## Ca23CrHf4O32 (space group P2/m)
r2SCAN0 results
density: 4.29 g/cm³
energy above competing phases: 31 meV/atom

## Hf2CdN3 (space group Pnma, no. 62)
r2SCAN results
density: 11.64 g/cm³
energy above competing phases: 276 meV/atom
cohesive energy: 5.88 eV/atom
states at Fermi level: 0.18 per eV per atom

## rock-salt TbSe (space group Fm-3m)
r2SCAN+rVV10 results
density: 8.32 g/cm³
energy above competing phases: -38 meV/atom
states at Fermi level: 0.47 per eV per atom

## YNaP2O7 (space group P21/m, no. 11)
r2SCAN results
density: 2.92 g/cm³
energy above competing phases: 31 meV/atom
cohesive energy: 5.76 eV/atom

## BaSr4Au2O8 (space group I4/mmm)
r2SCAN results
density: 7.16 g/cm³
energy above competing phases: -7 meV/atom
cohesive energy: 4.75 eV/atom

## C5H4O2N4 (space group P-1, no. 2)
r2SCAN+rVV10 results
density: 1.62 g/cm³
energy above competing phases: 430 meV/atom
cohesive energy: 4.89 eV/atom

## Ti8YLa7Sb8O48 (space group P312, no. 149)
r2SCANh results
density: 5.50 g/cm³
energy above competing phases: 12 meV/atom

## Al2Rb2Sb2O7 (space group P-3m1, no. 164)
r2SCAN results
density: 4.10 g/cm³
energy above competing phases: -51 meV/atom
cohesive energy: 4.92 eV/atom

## InVO4 (space group Cmcm)
r2SCAN results
density: 4.69 g/cm³
energy above competing phases: -44 meV/atom
cohesive energy: 5.35 eV/atom
observed: InVO4 (phase not stated): density = 4.61 g/cm³ (crystalline phase)

## Pd6Mg5Sc (space group P2/m, no. 10)
r2SCAN results
density: 6.91 g/cm³
energy above competing phases: 2 meV/atom
cohesive energy: 3.85 eV/atom
states at Fermi level: 0.42 per eV per atom

## ReMoTaS6 (space group P1, no. 1)
r2SCAN+rVV10 results
density: 6.61 g/cm³
energy above competing phases: -33 meV/atom
cohesive energy: 5.55 eV/atom

## FeTi2O10P2 (space group P21/c, no. 14)
r2SCAN+U results
density: 3.54 g/cm³
energy above competing phases: -7 meV/atom

## Sn3Pd4 (space group I4/mmm, no. 139)
r2SCAN results
density: 10.35 g/cm³
energy above competing phases: 124 meV/atom
cohesive energy: 4.13 eV/atom
states at Fermi level: 0.34 per eV per atom

## Pd3LaSb2 (space group C2/m, no. 12)
r2SCAN results
density: 9.10 g/cm³
energy above competing phases: -18 meV/atom
cohesive energy: 4.42 eV/atom
states at Fermi level: 0.39 per eV per atom

## pyrophanite (MnTiO3) (space group R-3)
r2SCAN results
density: 4.66 g/cm³
energy above competing phases: -34 meV/atom
cohesive energy: 6.11 eV/atom
observed: density = 4.54 g/cm³ (pyrophanite, specific gravity of mineral)

## NiDy2BaO5 (space group Immm, no. 71)
r2SCAN+U results
density: 8.13 g/cm³
energy above competing phases: 6 meV/atom

## HgS2C2N2 (space group C2/m, no. 12)
optB86b-vdW results
density: 3.83 g/cm³
energy above competing phases: 372 meV/atom
observed: density = 3.73 g/cm³ (monoclinic)

## La4Pb3 (space group I-43d)
PBEsol results
density: 8.39 g/cm³
energy above competing phases: -17 meV/atom
states at Fermi level: 0.11 per eV per atom

## InBr (space group Cmcm)
r2SCAN+rVV10 results
density: 5.20 g/cm³
cohesive energy: 2.81 eV/atom
observed: density = 4.96 g/cm³ (orthorhombic)

## Rh5V2Ge (space group P4/mmm, no. 123)
r2SCAN results
density: 10.55 g/cm³
energy above competing phases: 59 meV/atom
cohesive energy: 5.48 eV/atom
states at Fermi level: 0.59 per eV per atom

## Ti3Co4Ga (space group R-3m)
PBEsol results
density: 7.53 g/cm³
energy above competing phases: -1 meV/atom
states at Fermi level: 0.62 per eV per atom

## Fe-langasite TaFe3Sr3Si2O14
r2SCAN results
density: 4.80 g/cm³
energy above competing phases: 14 meV/atom
cohesive energy: 6.08 eV/atom

## α-Ga4GeO8
r2SCAN+rVV10 results
density: 5.69 g/cm³
energy above competing phases: 8 meV/atom
cohesive energy: 5.08 eV/atom

## Fe2AlGe (space group Fm-3m)
r2SCAN results
density: 7.49 g/cm³
energy above competing phases: 198 meV/atom
cohesive energy: 4.17 eV/atom
states at Fermi level: 0.56 per eV per atom

## NiCeGe (space group P63/mmc, no. 194)
r2SCAN results
density: 7.80 g/cm³
energy above competing phases: -33 meV/atom
cohesive energy: 4.92 eV/atom

## Zr6CN2 (space group P42/mnm, no. 136)
r2SCAN results
density: 6.58 g/cm³
energy above competing phases: 19 meV/atom
cohesive energy: 6.86 eV/atom
states at Fermi level: 0.48 per eV per atom

## GaPt5Mn2 (space group Cmmm, no. 65)
r2SCAN results
density: 16.11 g/cm³
energy above competing phases: -30 meV/atom
cohesive energy: 5.37 eV/atom
states at Fermi level: 0.28 per eV per atom

## 211 MAX phase AlV2C
r2SCAN results
density: 4.95 g/cm³
energy above competing phases: -43 meV/atom
cohesive energy: 5.73 eV/atom
states at Fermi level: 0.59 per eV per atom
observed: density = 4.81 g/cm³ (polycrystal)

## SiSe (space group Cmc21, no. 36)
r2SCAN+D4 results
density: 3.62 g/cm³

## Pb2Sr6O (space group P21/c, no. 14)
r2SCAN+rVV10 results
density: 5.39 g/cm³
energy above competing phases: 62 meV/atom
cohesive energy: 3.43 eV/atom

## AuLaBaS3 (space group Cmcm, no. 63)
r2SCAN results
density: 6.04 g/cm³
energy above competing phases: 42 meV/atom
cohesive energy: 4.92 eV/atom

## AlCo4Fe3 (space group P4/mmm, no. 123)
r2SCAN results
density: 7.83 g/cm³
energy above competing phases: -3 meV/atom
cohesive energy: 4.86 eV/atom
states at Fermi level: 0.18 per eV per atom